Computed values

NH2NH adsorbed on the Ir(111) surface with 1.9 preadsorbed acetylacetonate ligands per nm², 1.61 nm² cell, acac: acetylacetonate
functional: r2SCAN+rVV10//rev-vdW-DF2
remark: the same calculation in rev-vdW-DF2 missed its lab check on clean surfaces; the clean surface's cell may differ in width
change in adsorption energy from the clean surface (positive if weaker): 0.36 eV

amorphous In-Ga-Zn-O (In:Ga:Zn = 2:1:1), O atom (bonded to 1 In, 1 Ga and 1 Zn; 3.30 Å from the defect) at an O vacancy (charge +2; the missing O was bonded to 1 In, 1 Ga and 2 Zn; nearest metals Zn at 1.9 Å, In at 2.4 Å, Zn at 2.8 Å, Ga at 2.8 Å and Ga at 3.6 Å)
functional: LAK on r2SCAN geometries
remark: such values missed their lab check; a learned potential made the glass; includes a lasting rearrangement of the glass
quadrupole coupling C_Q of ¹⁷O: 5.27 MHz

coherent, periodic (110) multilayer of perovskite-phase SrTiO3 and BaZrO3, 3 and 1 cation planes in turn, stress-free, space group Pmc21, pseudocubic axes a ≤ b, single domain at 0 K and fixed strain
functional: r2SCAN+rVV10 with PBEsol's Born charges and ε∞
remark: this method missed its lab check; the cell is polar, so this may be a frozen ferroelectric's response; omits the quantum motion that keeps real SrTiO3 non-polar
lowest principal static permittivity: 32.6
middle principal static permittivity: 94.1
highest principal static permittivity: 151

4H-carborundum, native silicon interstitial (Si_i), 4H polytype, charge -1, spin 1/2, about C1 symmetry, nucleus: C with 4 Si at 1.79 to 1.94 Å, 1.85 Å from the atom with the most spin
functional: r2SCAN on HSE06 geometries
remark: this charge is never the stable one
net spin on the atom (in its Voronoi cell): 0.035 electrons

Mo(110)-(2×1) with 0.5 ML of O in threefold hollow sites, C atom (bonded to H and 2 C; one of 5 alike) of intact adsorbed PhSH, coverage 0.89 per nm²
functional: PBEsol ΔSCF on r2SCAN+rVV10 geometries
remark: its lab check passed, but had no case like this
core-level C 1s binding energy (from the Fermi level, calibrated to one measured line): 284.43 eV

OH-terminated amorphous Al2O3 (7.2 OH nm⁻²), bis(cyclopentadienyl)dihydridomolybdenum adsorbed on a full inhibitor layer of acetylacetone (enol) (bound by Hacac + OH* → C5H7O2* + H2O; 3.6 per nm²), 1.11 nm² cell
functional: rev-vdW-DF2//r2SCAN+rVV10
remark: not checked against measurements; one patch of a glass that a learned potential made; the slab has a lower form
molecular adsorption energy (negative if bound): -0.57 eV

initially bare α-quartz SiO2(0001), closed by siloxane bridges, after replacing 3.5 O per nm² by 2 Cl each, reaction O(surface) + Cl2(g) → 2 Cl(surface) + 1/2 O2(g), 1.44 nm² cell
functional: HSE06//r2SCAN+rVV10
remark: not checked against measurements; a rebuilt layer, which a real surface needn't reach
mean reaction energy (from zero up to this coverage): 0.87 eV

gas-phase reaction SiCl(CH3)3 + SiF(OSiH3)3 → SiF(CH3)3 + SiCl(OSiH3)3, second reactant: a molecular model of a fluoride; surface modeled: silica
functional: PBE0-D3(BJ)//ωB97X-D3(BJ)
remark: not checked against measurements
activation enthalpy at 298 K (from separated reactants, singlet path): 152.7 kJ/mol